Computed values

| crystal | symmetry | functional | static k value |
|---|---|---|---|
| BaSrZrTiO6 | F-43m | GGA-PBEsol | 172 |